PBEsol on HSE06 geometries run on wurtzite GaN (space group P63mc), Re on Ga's site, charge +1, spin 1/2, about Cs symmetry, nucleus: Ga with 4 N at 1.93 to 1.98 Å, 3.28 Å from the atom with the most spin, mean of 2 alike finished: e²qQ/h for ⁶⁹Ga = 11.8 MHz, Voronoi atomic spin population ρ = 0.008 electrons